We ran DFT (r2SCAN) on ZrNbAs (I4/mmm) and found that its interband ε2 (3 eV) is 16 and its interband ε2 (5 eV) is 10.